Compound  Space group  Case  Theory  Remark  Energy of the cheapest swap of two unlike atoms [eV]
Ni5Co2  #15  -  r²SCAN  -  -0.02
CuIn2AsSe2  I-4m2  -  r2SCAN+rVV10  -  0.40
SnHgCs2Te4  #121  -  r2SCAN+rVV10  -  0.57
arsenopyrite-type FeAsTe  -  -  r2SCAN+rVV10  -  0.57
Dy2RuGe2  C2/m  -  r²SCAN  -  2.14
Au3LaSi2  #63  elements: metals  r2SCAN+rVV10  -  0.91
Mn4Co8Ga3Ge  R-3m  -  r²SCAN  -  -0.08
Sc4GeTe4  R-3m  elements: metals  r²SCAN  -  0.68
Al2FeMnCr2  #99  -  r²SCAN  -  0.16
Ni2ThSi2  #139  -  r²SCAN  -  1.88
AgBa  #62  -  r²SCAN  another defect is cheaper  2.55
CuYTe2  #10  -  r²SCAN  another defect is cheaper  0.94
GaZn2CuTe4  #121  elements: metals  r²SCAN  -  0.19
ScZn2Ge2  P-3m1  elements: metals  r²SCAN  -  0.79
AgSrP  #194  -  r²SCAN  another defect is cheaper  3.80
MnFe2Sn3  Cmmm  -  r²SCAN  -  0.14